According to DD-PBE0 on HSE06 geometries, the point defect Fe$_{i}$ in silicon (charge +1, spin 3/2, about C3v symmetry, nucleus: Si with 4 Si at 2.33 to 2.35 Å, 4.8 Å from the atom with the most spin) (remark: the isotropic part lacks core polarization) has an isotropic ²⁹Si hyperfine coupling a of -4.86 MHz and an axial ²⁹Si hyperfine coupling b (A∥ = a + 2b) of -1.78 MHz.